| formula | symmetry | theory | result | expt. |
|---|---|---|---|---|
| RbKAl$_{2}$Ta$_{2}$O$_{6}$F$_{6}$ | No. 44 | r²SCAN | density 4.80 g/cm³; energy above competing phases 29 meV/atom; cohesive energy 5.94 eV/atom | - |
| CsSc$_{12}$Si$_{2}$Te$_{12}$ | No. 11 | r2SCAN+rVV10 | density 4.94 g/cm³; energy above competing phases 37 meV/atom; cohesive energy 4.68 eV/atom; states at Fermi level 0.53 per eV per atom | - |
| Ti2B3 | Cmcm | r²SCAN | density 4.56 g/cm³; energy above competing phases 1 meV/atom; cohesive energy 6.62 eV/atom; states at Fermi level 0.27 per eV per atom | - |
| Li$_{2}$AcInSe$_{4}$ | No. 121 | r²SCAN | density 5.51 g/cm³; energy above competing phases 26 meV/atom; cohesive energy 3.91 eV/atom | - |
| MoSi$_{2}$O$_{7}$ | No. 8 | r2SCAN+U | density 2.81 g/cm³; energy above competing phases 46 meV/atom | - |
| KNaPb4Bi2Se4S4 | P2/m | r²SCAN | density 6.47 g/cm³; energy above competing phases 17 meV/atom; cohesive energy 3.25 eV/atom | - |
| Li$_{8}$TlPb$_{2}$BiO$_{12}$ | No. 3 | r²SCAN | density 6.95 g/cm³; cohesive energy 3.92 eV/atom | - |
| CaIrO$_{3}$ (calcium iridate) | No. 12 | r²SCAN | density 7.47 g/cm³; energy above competing phases 109 meV/atom; cohesive energy 5.34 eV/atom; states at Fermi level 0.22 per eV per atom | - |
| ZnC$_{2}$O$_{4}$·2H$_{2}$O | No. 15 | r2SCAN+rVV10 | density 2.72 g/cm³; energy above competing phases 36 meV/atom; cohesive energy 4.59 eV/atom | - |
| AlV$_{2}$O$_{4}$ | No. 65 | r²SCAN | density 4.52 g/cm³; cohesive energy 6.18 eV/atom; states at Fermi level 0.188 per eV per atom | - |
| Sc$_{4}$GaS$_{2}$ | No. 63 | r²SCAN | density 3.80 g/cm³; energy above competing phases 3 meV/atom; cohesive energy 5.00 eV/atom; states at Fermi level 0.63 per eV per atom | - |
| ThRuZnH$_{2}$ | No. 194 | GGA-PBEsol | density 10.25 g/cm³; states at Fermi level 0.58 per eV per atom | - |
| ZnAlCrS$_{4}$ | No. 156 | r²SCAN | density 3.32 g/cm³; energy above competing phases 120 meV/atom; cohesive energy 3.93 eV/atom | - |
| Ba$_{2}$NbO$_{4}$ | No. 139 | r2SCAN+rVV10 | density 6.43 g/cm³; energy above competing phases 3 meV/atom; cohesive energy 6.32 eV/atom; states at Fermi level 0.27 per eV per atom | - |
| In5P8S5 | C2 | optB86b-vdW | density 3.70 g/cm³; energy above competing phases 41 meV/atom | - |
| BiF5 | I4/m | r2SCAN+rVV10 | density 5.98 g/cm³; energy above competing phases -116 meV/atom; cohesive energy 3.10 eV/atom | density = 5.55 g/cm³ (298 K) |